We ran r²SCAN+rVV10 on La/Ta co-substituted Pca2₁ Hf0.5Zr0.5O2 (La on 6.25% of cation sites, Ta on 6.25% of cation sites) (stress-free, one Hf14Zr14La2Ta2O64 SQS, most favourable unconstrained ferroelectric reversal path identified in a cell of 32 f.u.) and found that its volume per cation site (TS) is 34.25 Å^3 and its calculated bandgap (at the transition state) is 4.2 eV.